Computed values

formula & functional & remark & n-type Schottky barrier [eV] & p-type Schottky barrier [eV] \\
\hline
ZrVSi on SiGe(001) & r²SCAN with HSE06 band edges & this method failed its lab check & 0.33 & 0.71 \\